Calculated properties

1. Ti3AlC [R-3m], Pb substituting for Ti, 1 in 21: r²SCAN ΔE_sub 5.01 eV
2. Cu2CdSnS2Se2 [No. 42], Sn-site Bi, 1 in 4: r²SCAN ΔE_sub 1.17 eV
3. delafossite AgInO2 [No. 166], In-site Li, 1 in 7: vdW-DF-cx (remark: doubtful: it includes the strain energy of another functional's geometry) ΔE_sub 2.17 eV
4. Li3RhH4 [Cmcm], Pt substituting for Rh, 1 in 8: GGA-PBEsol ΔE_sub -0.30 eV
5. In3Ga5As8 [No. 42], As-site Sn (next to 4 Ga), 1 in 16: PET-OMAD-S (machine-learned potential) ΔE_sub 1.22 eV
6. Hf4CuGaC2 [P-6m2], Zn substituting for Cu, 1 in 4: r2SCAN+rVV10 ΔE_sub -0.41 eV
7. Sc4CoNi3 [No. 123], Ni-site Al (site 2 of 2), 1 in 12: SevenNet-l3i5 (machine-learned potential) ΔE_sub 0.29 eV
8. Ba2ScSbO6 [No. 225], Sb-site Bi, 1 in 4: r²SCAN (remark: doubtful) ΔE_sub 2.88 eV
9. Hf2Zr2WC5 [R3m], Na substituting for Hf (site 2 of 2), 1 in 6: r2SCAN+SOC (remark: doubtful: it includes the strain energy of another functional's geometry) ΔE_sub 7.05 eV
10. Cu3SbSe4 [I-42m], Te substituting for Cu (site 2 of 2), 1 in 12: PET-MAD-S 1.6 (machine-learned potential) ΔE_sub 1.99 eV
11. Ti4InGeN2 [P-6m2], C substituting for N, 1 in 8: LDA (remark: doubtful: it includes the strain energy of another functional's geometry) ΔE_sub 2.27 eV
12. Hf4GeC2Bi [No. 187], Ge-site Si, 1 in 4: r²SCAN ΔE_sub 0.23 eV